Calculated properties

formula & symmetry & functional & remark & theoretical E$_{gap}$ [eV] & experiment \\
\hline
InAsO$_{4}$ & I4$_{1}$/a & HSE & - & 3.50 & - \\
GeSiS3 & P21/c & HSE & - & 2.90 & - \\
CrAg$_{2}$O$_{4}$ & Fddd & r2SCAN+rVV10 & - & 0.65 & CrAg2O4 (phase not stated): band gap = 1.8 eV (approximate value) \\
HgSbO$_{3}$ & P$\bar{1}$ & r²SCAN & - & 1.14 & - \\
Pd$_{3}$K$_{2}$Ge & R$\bar{3}$m & r²SCAN & - & 0.00 & - \\
NiK$_{2}$H$_{4}$ & I4/mmm & HSE & - & 3.08 & - \\
α-SnS & - & HSE & - & 1.18 & band gap = 1.1 eV (herzenbergite, indirect) \\
CoBaN & P4/mmm & r2SCAN+rVV10 & - & 0.00 & - \\
inverse perovskite SrLiH$_{3}$ & - & HSE & - & 2.78 & - \\
PdCs$_{2}$F$_{4}$ & I4/mmm & DD-r2SCANH with spin-orbit coupling & - & 7.97 & - \\
PdNiO$_{4}$ & P2/c & HSE & - & 0.99 & - \\
In$_{2}$MgSe$_{4}$ & I$\bar{4}$ & DD-RSH-CAM with spin-orbit coupling & - & 2.67 & - \\
FeCrF4 & C2/m & r²SCAN & - & 1.06 & - \\
CdNd$_{4}$S$_{5}$F$_{4}$ & P4/nmm & r2SCANh & 4f levels left out & 1.48 & - \\
cubic SnK$_{2}$Cl$_{6}$ & Fm$\bar{3}$m & TASK & - & 3.65 & - \\
ZrNd$_{2}$C$_{2}$Se & P6$_{3}$/mmc & HSE & 4f levels left out & 0.00 & - \\
GaInTe$_{5}$ & I$\bar{4}$ & r2SCAN+rVV10 & - & 1.21 & - \\
tetragonal Cr$_{2}$B & - & GGA-PBE & - & 0.00 & band gap = 0 eV (tetragonal, metallic, no gap) \\
Cu$_{3}$Na$_{3}$Se$_{2}$S & Cmcm & HSE & - & 1.36 & - \\
CdBi$_{2}$O$_{6}$ & P$\bar{3}$1m & r2SCAN+rVV10 & - & 0.40 & - \\
hexagonal GdCl$_{3}$ & - & r²SCAN & - & 3.40 & - \\
SnLuNaO$_{4}$ & Pnma & TASK & - & 3.30 & - \\
RbPaO3 & Pm-3m & HSE & - & 4.97 & - \\
Cu2Ga2Al & P-3m1 & r²SCAN & - & 0.00 & - \\